| Formula | System | Theory | Remark | Result |
|---|---|---|---|---|
| amorphous In-Ga oxide (In:Ga = 1:1) | O atom (bonded to 2 In and 1 Ga at 2.02 to 2.10 Å), defect-free, quenched sample 1 | HSE06 on r2SCAN geometries | such values missed their lab check; a learned potential made the glass | oxygen-17 quadrupolar coupling C_Q 3.94 MHz |
| amorphous phase of InGaZnO4 (3 K/ps quench) | O atom (neighbours Ga at 1.79 Å (which has 3 O), In at 2.14 Å (5 O), In at 2.25 Å (6 O); 1.99 Å from the defect) at an O vacancy (charge +2; the missing O was bonded to 1 In and 2 Ga; nearest metals Ga at 2.2 Å, In at 2.5 Å, Ga at 2.7 Å, Ga at 3.2 Å and In at 3.7 Å) | HSE06 on r2SCAN geometries | such values missed their lab check; a learned potential made the glass; includes a lasting rearrangement of the glass | oxygen-17 quadrupolar coupling C_Q 6.15 MHz; quadrupolar asymmetry 0.37 |
| amorphous In-Ga-Zn oxide (In:Ga:Zn = 2:2:1) | O atom (bonded to 1 In and 2 Ga at 1.80 to 2.10 Å), defect-free, quenched sample 3 | HSE06 on r2SCAN geometries | such values missed their lab check; a learned potential made the glass | oxygen-17 quadrupolar coupling C_Q 5.09 MHz |
| In2O3 in the amorphous state | O atom (bonded to 3 In at 2.05 to 2.07 Å), melt-quench model no. 3, without defects | r2SCAN with semicore states | such values missed their lab check; a learned potential made the glass | oxygen-17 quadrupolar coupling C_Q 3.60 MHz |
| amorphous Ga-Zn oxide (Ga:Zn = 5:1) | O atom (bonded to 3 Ga at 1.84 to 2.02 Å), defect-free, quenched sample 2 | LAK on r2SCAN geometries | such values missed their lab check; a learned potential made the glass | oxygen-17 quadrupolar coupling C_Q 5.20 MHz |
| a-In–Ga–Zn–O with cation ratio In:Ga:Zn = 1:3:6 | O atom (neighbours Ga at 1.93 Å (which has 4 O), Zn at 1.96 Å (3 O), Zn at 1.97 Å (4 O), In at 2.25 Å (6 O); 2.26 Å from the defect) at an O vacancy (charge 0; the missing O was bonded to 2 In, 1 Ga and 1 Zn; nearest metals Zn at 1.8 Å, In at 1.8 Å, Ga at 2.3 Å, In at 2.6 Å and Zn at 3.3 Å) | HSE06 on r2SCAN geometries | such values missed their lab check; a learned potential made the glass; it may ionize in a larger cell; the sign means little, as η is near 1 | oxygen-17 quadrupolar coupling C_Q -1.77 MHz; quadrupolar asymmetry 0.94 |
| amorphous In-Ga-Zn oxide (In:Ga:Zn = 3:1:2) | O atom (bonded to 1 In, 2 Ga and 1 Zn at 1.85 to 2.36 Å), defect-free, quenched sample 6 | DFT (r2SCAN) | such values missed their lab check; a learned potential made the glass | oxygen-17 quadrupolar coupling C_Q -2.69 MHz; quadrupolar asymmetry 0.57 |
| amorphous In-Ga-Zn oxide (In:Ga:Zn = 2:1:2) | O atom (of a hydroxyl; neighbours In at 2.21 Å (which has 6 O), In at 2.32 Å (6 O), In at 2.34 Å (5 O); H at 0.993 Å; 0.99 Å from the defect) at interstitial H (charge +1; as a hydroxyl; nearest metals In at 2.5 Å, Ga at 2.7 Å, In at 2.7 Å, In at 2.9 Å and Ga at 2.9 Å) | LAK on r2SCAN geometries | such values missed their lab check; a learned potential made the glass | oxygen-17 quadrupolar coupling C_Q -5.32 MHz; quadrupolar asymmetry 0.44 |
| a-In–Ga–Zn–O with cation ratio In:Ga:Zn = 4:2:3 | O atom (bonded to 1 In, 1 Ga and 2 Zn at 1.85 to 2.33 Å), melt-quench model no. 3, without defects | r2SCAN with semicore states | such values missed their lab check; a learned potential made the glass | oxygen-17 quadrupolar coupling C_Q 2.09 MHz |
| amorphous In-Zn oxide (In:Zn = 1:5) | O atom (bonded to 1 In and 2 Zn at 1.92 to 2.11 Å), defect-free, quenched sample 1 | r2SCAN with semicore states | such values missed their lab check; a learned potential made the glass | oxygen-17 quadrupolar coupling C_Q 3.90 MHz |
| a-In–Ga–Zn–O with cation ratio In:Ga:Zn = 1:2:1 | O atom (bonded to 2 In and 1 Ga; 3.38 Å from the defect) at an O vacancy (charge +2; the missing O was bonded to 1 In and 2 Ga; nearest metals In at 1.8 Å, Ga at 1.9 Å, Ga at 2.2 Å, Ga at 3.5 Å and Zn at 3.7 Å) | DFT (r2SCAN) | such values missed their lab check; a learned potential made the glass; includes a lasting rearrangement of the glass | oxygen-17 quadrupolar coupling C_Q 4.22 MHz; quadrupolar asymmetry 0.81 |
| a-In–Ga–Zn–O with cation ratio In:Ga:Zn = 5:1:3 | O atom (bonded to 3 In; to 4 In without the defect; 2.39 Å from the defect) at an O vacancy holding one H (charge +1; as H on metal; the missing O was bonded to 3 In and 1 Zn; nearest metals In at 1.9 Å, In at 2.5 Å, In at 2.5 Å, Zn at 2.6 Å and In at 3.3 Å) | DFT (r2SCAN) | such values missed their lab check; a learned potential made the glass; includes a lasting rearrangement of the glass | oxygen-17 quadrupolar coupling C_Q 4.43 MHz; quadrupolar asymmetry 0.79 |
| In-Zn-O in the amorphous phase (In:Zn at. ratio 1:1) | O atom (bonded to 2 In and 2 Zn at 2.04 to 2.25 Å), melt-quench model no. 2, without defects | r2SCAN with semicore states | such values missed their lab check; a learned potential made the glass | oxygen-17 quadrupolar coupling C_Q -2.81 MHz |
| In-Ga-O in the amorphous phase (In:Ga at. ratio 1:5) | O atom (neighbours Ga at 1.86 Å (which has 5 O), Ga at 1.87 Å (4 O), Ga at 1.90 Å (5 O); 3.82 Å from the defect) at an O vacancy (charge 0; the missing O was bonded to 3 Ga; nearest metals Ga at 1.5 Å, Ga at 1.8 Å, Ga at 2.1 Å, Ga at 3.2 Å and Ga at 3.5 Å) | DFT (r2SCAN) | such values missed their lab check; a learned potential made the glass | oxygen-17 quadrupolar coupling C_Q 5.09 MHz; quadrupolar asymmetry 0.53 |
| a-In–Ga–Zn–O with cation ratio In:Ga:Zn = 2:1:1 | O atom (bonded to 2 In, 1 Ga and 2 Zn; to 2 In, 1 Ga and 1 Zn without the defect; 1.79 Å from the defect) at an O vacancy (charge +2; the missing O was bonded to 1 In, 1 Ga and 2 Zn; nearest metals Zn at 1.9 Å, Ga at 2.0 Å, In at 2.0 Å, Zn at 2.7 Å and Zn at 3.7 Å) | DFT (r2SCAN) | such values missed their lab check; a learned potential made the glass; includes a lasting rearrangement of the glass | oxygen-17 quadrupolar coupling C_Q -3.68 MHz; quadrupolar asymmetry 0.43 |
| amorphous In-Zn oxide (In:Zn = 1:2) | O atom (bonded to 2 In and 1 Zn; 3.94 Å from the defect) at an O vacancy (charge +2; the missing O was bonded to 4 In; nearest metals In at 2.1 Å, In at 2.2 Å, In at 2.4 Å, In at 2.8 Å and Zn at 3.0 Å) | LAK on r2SCAN geometries | such values missed their lab check; a learned potential made the glass; includes a lasting rearrangement of the glass | oxygen-17 quadrupolar coupling C_Q 4.27 MHz |
| a-In–Ga–Zn–O with cation ratio In:Ga:Zn = 2:3:1 | O atom (neighbours Ga at 1.85 Å (which has 4 O), Ga at 1.91 Å (4 O), In at 2.29 Å (5 O); 1.82 Å from the defect) at an O vacancy (charge +2; the missing O was bonded to 1 In, 2 Ga and 1 Zn; nearest metals Ga at 1.9 Å, Ga at 2.2 Å, Zn at 2.3 Å, In at 2.7 Å and Ga at 3.0 Å) | DFT (r2SCAN) | such values missed their lab check; a learned potential made the glass | oxygen-17 quadrupolar coupling C_Q 4.98 MHz; quadrupolar asymmetry 0.07 |
| Ga-Zn-O in the amorphous phase (Ga:Zn at. ratio 1:2) | O atom (bonded to 2 Ga and 2 Zn; 3.55 Å from the defect) at an O vacancy (charge +2; the missing O was bonded to 1 Ga and 3 Zn; nearest metals Ga at 2.1 Å, Zn at 2.2 Å, Zn at 2.4 Å, Zn at 3.1 Å and Zn at 3.1 Å) | DFT (r2SCAN) | such values missed their lab check; a learned potential made the glass | oxygen-17 quadrupolar coupling C_Q -2.11 MHz; quadrupolar asymmetry 0.52 |
| a-In–Ga–Zn–O with cation ratio In:Ga:Zn = 10:1:1 | O atom (bonded to 3 In and 1 Zn; 3.07 Å from the defect) at an O vacancy holding one H (charge +1; as H on metal; the missing O was bonded to 4 In; nearest metals In at 2.0 Å, In at 2.3 Å, In at 2.6 Å, In at 2.7 Å and Ga at 3.4 Å) | DFT (r2SCAN) | such values missed their lab check; a learned potential made the glass | oxygen-17 quadrupolar coupling C_Q 3.63 MHz; quadrupolar asymmetry 0.62 |
| a-In–Ga–Zn–O with cation ratio In:Ga:Zn = 3:1:1 | O atom (bonded to 3 In and 1 Zn; 3.98 Å from the defect) at interstitial H (charge +1; as a hydroxyl; nearest metals In at 2.4 Å, In at 2.8 Å, Zn at 2.8 Å, In at 2.8 Å and In at 2.9 Å) | HSE06 on r2SCAN geometries | such values missed their lab check; a learned potential made the glass | oxygen-17 quadrupolar coupling C_Q 2.52 MHz |
| Ga-Zn-O in the amorphous phase (Ga:Zn at. ratio 2:1) | O atom (bonded to 2 Ga and 2 Zn; to 2 Ga and 1 Zn without the defect; 2.89 Å from the defect) at an O vacancy (charge +2; the missing O was bonded to 2 Ga and 2 Zn; nearest metals Ga at 1.8 Å, Zn at 2.3 Å, Zn at 2.6 Å, Ga at 2.6 Å and Zn at 3.0 Å) | LAK on r2SCAN geometries | such values missed their lab check; a learned potential made the glass; includes a lasting rearrangement of the glass | oxygen-17 quadrupolar coupling C_Q 3.41 MHz |
| In-Zn-O in the amorphous phase (In:Zn at. ratio 2:1) | O atom (bonded to 4 In; 3.44 Å from the defect) at an O vacancy holding one H (charge +1; as H on metal; the missing O was bonded to 3 In; nearest metals In at 1.8 Å, In at 2.1 Å, In at 3.5 Å, In at 3.6 Å and In at 3.6 Å) | HSE06 on r2SCAN geometries | such values missed their lab check; a learned potential made the glass; includes a lasting rearrangement of the glass | oxygen-17 quadrupolar coupling C_Q -2.56 MHz |
| amorphous In-Ga-Zn oxide (In:Ga:Zn = 5:1:6) | O atom (bonded to 3 In and 1 Zn; to 3 In without the defect; 2.60 Å from the defect) at interstitial H (charge -1; as H on metal; nearest metals In at 1.9 Å, In at 2.0 Å, In at 2.2 Å, Zn at 2.9 Å and In at 3.5 Å) | HSE06 on r2SCAN geometries | such values missed their lab check; a learned potential made the glass; usually not the lowest form at this charge; includes a lasting rearrangement of the glass | oxygen-17 quadrupolar coupling C_Q 1.85 MHz |
| a-In–Ga–Zn–O with cation ratio In:Ga:Zn = 1:1:2 | O atom (bonded to 2 In, 1 Ga and 1 Zn; 2.82 Å from the defect) at an O vacancy holding one H (charge +1; as H on metal; the missing O was bonded to 1 In, 1 Ga and 1 Zn; nearest metals Ga at 1.6 Å, In at 2.1 Å, Zn at 2.4 Å, Zn at 3.2 Å and Zn at 3.3 Å) | LAK on r2SCAN geometries | such values missed their lab check; a learned potential made the glass | oxygen-17 quadrupolar coupling C_Q -1.95 MHz |
| amorphous In-Zn oxide (In:Zn = 1:3) | O atom (bonded to 1 In and 3 Zn; 3.38 Å from the defect) at an O vacancy (charge 0; the missing O was bonded to 3 In and 1 Zn; nearest metals In at 2.0 Å, In at 2.0 Å, In at 2.7 Å, Zn at 2.7 Å and Zn at 2.9 Å) | HSE06 on r2SCAN geometries | such values missed their lab check; a learned potential made the glass; it may ionize in a larger cell; the sign means little, as η is near 1 | oxygen-17 quadrupolar coupling C_Q -2.94 MHz |
| In-Zn-O in the amorphous phase (In:Zn at. ratio 5:1) | O atom (bonded to 4 In; 2.89 Å from the defect) at interstitial H (charge +1; as a hydroxyl; nearest metals In at 2.4 Å, In at 2.5 Å, In at 2.6 Å, In at 2.8 Å and In at 3.3 Å) | LAK on r2SCAN geometries | such values missed their lab check; a learned potential made the glass | oxygen-17 quadrupolar coupling C_Q -1.23 MHz |
| amorphous In-Ga-Zn oxide (In:Ga:Zn = 1:3:2) | O atom (bonded to 2 Ga and 1 Zn; 3.23 Å from the defect) at interstitial H (charge -1; as a hydroxyl; nearest metals Zn at 2.4 Å, Zn at 2.5 Å, Ga at 2.5 Å, Zn at 2.8 Å and In at 3.1 Å) | DFT (r2SCAN) | such values missed their lab check; a learned potential made the glass; metals trap two of the electrons, and in HSE06 such forms are almost never as stable as charge +1; includes a lasting rearrangement of the glass | oxygen-17 quadrupolar coupling C_Q -4.18 MHz; quadrupolar asymmetry 0.67 |